Computed values

Calculations on a Hf atom (bonded to 3 O at 1.92 to 2.04 Å and 1 N at 1.95 Å; bonded to the added N; 3.0 Å into the monoclinic HfO2(010) from the electrode's outer plane) at N on O's site (2.1 Å into the monoclinic HfO2(010) from the electrode's outer plane) in a stack of m-HfO2(010) with TiN(001) top and bottom electrodes with PBEsol ΔSCF on r2SCAN geometries (remark: atoms' shifts narrowly missed their lab check; one small model of the interface; the stack has a lower, rebuilt form; includes a wider rearrangement of the stack; atoms move off their sites; without the defect, a final state screened by an electron from the metal, up to 1 eV under the poorly screened one; a final state screened by an electron from the metal, up to 1 eV under the poorly screened one; the frozen core made Hf's shifts 21% too large in test molecules) yield a core-level Hf 4f binding-energy shift (relative to the same atom without the defect) of -0.37 eV, an initial-state part of the Hf 4f shift (relative to the same atom without the defect) of -0.46 eV and a final-state (screening) part of the Hf 4f shift (relative to the same atom without the defect) of 0.09 eV.
With rev-vdW-DF2, we obtain for the reaction Al(EtCp)Cl* → AlCl* + (EtCp)* on Al/Ir-terminated IrAl(110) (remark: this method puts whole depositions too far uphill) a reaction energy (each species adsorbed separately) of 0.10 eV.
With r2SCAN ΔSCF on r2SCAN+rVV10 geometries, we obtain for a C atom (in a molecule with no bond to the surface; bonded to 2 C; one of 2 alike) of intact adsorbed 3-hexyne on α-cristobalite SiO2 (101) with silanol number α_OH = 4.9 nm⁻² (single silanols) (at a coverage of 0.61/nm²) (remark: its lab check passed, but had no case like this) a core-level C 1s binding energy (from the vacuum level of the adsorbate-free surface, calibrated to one measured line) of 289.93 eV.
With DFT-r2SCAN, we obtain for a C_P center in zincblende InP (net charge -1 e) an on-site force constant of C (in any direction) of 12.6 eV/Å².
Calculations on an O atom (bonded to 4 Ga; 2.78 Å from the defect) at an O vacancy (charge 0; the missing O was bonded to 3 Ga; nearest metals Ga at 1.6 Å, Ga at 1.7 Å, Ga at 2.4 Å, Ga at 2.8 Å and Ga at 3.2 Å) in a-In–Ga–Zn–O with cation ratio In:Ga:Zn = 1:4:1 with DFT-r2SCAN (remark: such values missed their lab check; a learned potential made the glass) yield a quadrupole coupling C_Q of ¹⁷O of -2.56 MHz and a field-gradient asymmetry η of 0.45.
Calculations on Ir on Pt's site beside a vacancy of Se in free-standing monolayer 1T-PtSe2 with DFT-HSE06 (remark: depends on the cell's size; a hybrid suits the metal reservoir poorly; a lower bound, as the guest's own compounds aren't counted; not checked against measurements) yield a formation energy when neutral (Pt-rich, with Ir from fcc Ir) of 1.74 eV and a formation energy when neutral (Se-rich, with Ir from fcc Ir) of 0.96 eV.
With scalar-relativistic ωB97M-V, we obtain for a two-atom system of uncharged Li and Al in free space (lowest-energy state found, classical scattering from the repulsive branch, as a function of c.m. collision energy) (remark: not checked against measurements) a momentum-transfer cross section (at 100 eV) of 1.34 Å², a momentum-transfer cross section (at 300 eV) of 0.627 Å², a momentum-transfer cross section (at 1000 eV) of 0.202 Å² and a momentum-transfer cross section (at 3000 eV) of 0.0608 Å².
With r2SCAN on PBEsol geometries, we obtain for randomly placed Pt atoms on Si sites in Pt2Si (I4/mmm) (18% of Si sites, equivalent to 6.1 per 100 total lattice sites) (remark: even the perfect host changes shape in PBEsol, so it may not keep this structure; a cell changed shape, which a film might not allow) a rough share of the projected density of states at the Fermi level (on Si) of 4 % and a rough share of the projected density of states at the Fermi level (on Pt) of 96 %.
With rev-vdW-DF2//r2SCAN+rVV10, we obtain for the reaction Hf(NMe2)4 → Hf(NMe2)3* + NMe2* (Hf(NMe2)4 = tetrakis(dimethylamido)hafnium) at a full inhibitor layer of 3-hexyne (bound by hexyne + H* → C6H11*; 2.8 per nm²) on Cu2O(100) with bridging OH at an areal density of 5.6/nm², standing in for copper's native oxide (surface cell area 1.43 nm²) (remark: not checked against measurements; a higher saddle may lie on the way; an unconfirmed saddle) a transition-state energy (relative to the separated reactants) of 2.03 eV and an activation barrier (from the adsorbed state) of 2.52 eV.
Calculations on a Ga atom (neighbours O at 1.81, 1.85, 1.87 and 1.89 Å; nearest metal Ga at 3.10 Å; 4.29 Å from the defect) at an O vacancy (charge +1; the missing O was bonded to 4 Ga; nearest metals Ga at 1.9 Å, Ga at 2.1 Å, Ga at 2.4 Å, Ga at 2.4 Å and Ga at 3.2 Å) in indium gallium oxide (amorphous, 1 In per 5 Ga) with HSE06 on r2SCAN geometries (remark: a learned potential made the glass; this form is never the stable one in HSE06) yield a net s spin on the atom (in its PAW sphere) of 0.005 electrons, a net p spin on the atom (in its PAW sphere) of 0.004 electrons and a net d spin on the atom (in its PAW sphere) of 0.001 electrons.
Calculations on the gas-phase dissociative ionization e⁻ + MoO2Br → MoOBr⁺ + O + 2 e⁻ with CCSD(T)//ωB97X-D3(BJ) (remark: not checked against measurements; some of this molecule's thresholds have a large triples correction) yield a thermochemical threshold energy at 0 K of 14.56 eV.
Calculations on NH2 adsorbed on the Ru(0001) surface with 2.5 preadsorbed acetylacetonate ligands per nm² (1.59 nm² cell, acac: acetylacetonate) with optB88-vdW//rev-vdW-DF2 (remark: the same calculation in rev-vdW-DF2 missed its lab check on clean surfaces; the clean surface's cell may differ in width) yield a change in adsorption energy from the clean surface (positive if weaker) of 0.00 eV.
Calculations on the reaction HfI4 → HfI3* + I* at a full inhibitor layer of ethanol (bound by EtOH → C2H5O* + ½ H2; 4.7 per nm²) on clean copper (111) surface (surface cell area 1.48 nm²) with r2SCAN+rVV10 (remark: not checked against measurements; from a constrained structure, not a true saddle; includes a rearrangement of the surface; the inhibitors move aside, over an unknown barrier) yield a transition-state energy (relative to the separated reactants) of -1.32 eV and a shift of the transition-state energy by the inhibitor (inhibited less uninhibited surface, each at its best site) of 1.31 eV.
With transition-state theory on r2SCAN+rVV10, we obtain for the reaction MoCl5 → MoCl4* + Cl* at a full inhibitor layer of acetylacetone (enol) (bound by Hacac → C5H7O2* + ½ H2; 2.7 per nm²) on clean tungsten (110) surface (at a gas pressure of 10 Pa, in a 1.48 nm² simulation cell) (remark: not checked against measurements; an unconfirmed saddle; other bonds change too; the inhibitors move aside, over an unknown barrier; with estimated vibrations) a log10 of the prefactor of the reaction from the adsorbed state in s⁻¹ (400 °C) of 13.2 and a log10 of the rate constant of the reaction from the adsorbed state in s⁻¹ (400 °C) of 9.1.
With HSE06-D3(BJ)//r2SCAN+rVV10, we obtain for the reaction [C6H5S]* + Ru(tmm)(CO)3 → [C6H5S]Ru(tmm)(CO)2* + CO (Ru(tmm)(CO)3 = tricarbonyl(trimethylenemethane)ruthenium) at a full inhibitor layer of benzenethiol (bound by PhSH + NH2* → C6H5S* + NH3; 3.4 per nm²) on a-Si3N4 with 4.3 NH2/nm² and 4.3 NH/nm² (surface cell area 1.16 nm²) (remark: not checked against measurements; a higher saddle may lie on the way; an unconfirmed saddle; its edge-sharing tetrahedra may be unusually reactive; one patch of a glass that a learned potential made; the slab has a lower form) a transition-state energy (relative to the separated reactants) of 2.67 eV and an activation barrier (from the adsorbed state) of 3.19 eV.
With DFT (LDA), we obtain for perovskite-phase CaTiO3 with Ta occupying 1 of the Ti sites and N occupying 1 of the O sites in 8 formula units (most favorable arrangement found, cell and ions relaxed, space group P1, referred to pseudo-cubic axes a ≤ b ≤ c) (remark: the same calculation in PBEsol on the r2SCAN+rVV10 structure missed its lab check) an optical permittivity along a of 6.24, an optical permittivity along b of 6.28 and an optical permittivity along c of 6.76.
Calculations on an O_i center in cubic BN (charge state -2, free-carrier scattering neglected, defect concentration 1 × 10²⁰ cm⁻³) with r2SCAN + T-matrix and Boltzmann transport (remark: this method missed its lab check on dopants that give free carriers; the defect's scattering is probably a little low) yield a reduction of the lattice thermal conductivity at 300 K of 64 % and an added thermal resistivity at 300 K of 2.1 m K/kW.
Calculations on ClF3 adsorbed on bare MgO(100) (coverage 0.71 per nm², intact) with r2SCAN+rVV10 (remark: at best metastable, as a reacted form is lower in r2SCAN+rVV10) yield a deformation energy of the surface of 0.56 eV, a deformation energy of the adsorbate of 0.60 eV, an interaction energy of the deformed adsorbate and surface of -3.09 eV, a nonlocal dispersion term of the adsorption energy of -0.22 eV, a zero-point energy change on adsorption of 0.02 eV and a highest harmonic wavenumber of the adsorbate of 585 cm-1.
Calculations on the gas-phase dissociation AsHPh → AsH + Ph with r2SCAN-D4//ωB97X-D3(BJ) (remark: not checked against measurements) yield a bond dissociation energy at 0 K of 2.97 eV.
With scalar-relativistic CCSD(T), we obtain for a two-atom system of uncharged O and Sn in free space (lowest-energy state found, with respect to the isolated atoms) (remark: not checked against measurements) an interaction energy (1.1 Å apart) of 38.08 eV, an interaction energy (1.2 Å apart) of 20.34 eV, an interaction energy (1.3 Å apart) of 9.065 eV, an interaction energy (1.4 Å apart) of 2.151 eV, an interaction energy (1.5 Å apart) of -1.919 eV and an interaction energy (1.6 Å apart) of -4.167 eV.
Calculations on the etch step (*O)2(*SiH)SiF + HF(g) → (*O)(*SiH)SiF2 + *OH (HF breaking the Si-O back bond; O inserted in two of its back bonds) on Si(100)-(2×1):H with one H per dimer atom (cell area 1.18 nm²) with HSE06-D3(BJ)//r2SCAN+rVV10 (remark: r2SCAN+rVV10 missed its lab check on barriers) yield an activation barrier (from the adsorbed state) of 0.99 eV, a transition-state energy (relative to the separated reactants) of 0.64 eV and a reverse barrier of 1.06 eV.
Calculations on the gas-phase dissociative electron attachment e⁻ + IrBr(CO)3 → Ir(CO)3 + Br⁻ with B2GP-PLYP-D3(BJ)//ωB97X-D3(BJ) (remark: not checked against measurements) yield a thermochemical threshold energy at 0 K of 0.31 eV.
With DD-RSH-CAM, we obtain for Sb on Se's site in monoclinic As2Se3 (P21/c) (on the 4e site with 2 As neighbours at a mean 2.45 Å) (remark: a further charge may be stable; this method missed its lab check) a lowest stable charge of -1 e.
Calculations on a V_Ge center in argutite (GeO2) (charge -3, spin 1/2, about C1 symmetry, nucleus: O with 3 Ge at 1.87 to 1.91 Å, 2.65 Å from the atom with the most spin) with DFT-HSE06 yield an isotropic ¹⁷O hyperfine coupling a of -4.26 MHz, an axial ¹⁷O hyperfine coupling b (A∥ = a + 2b) of -3.85 MHz, a quadrupole coupling eQVzz/h of ¹⁷O of 7.62 MHz, a field-gradient asymmetry η of 0.14, a net spin on the atom (in its Voronoi cell) of 0.018 electrons and a net s spin on the atom (in its PAW sphere) of 0.001 electrons.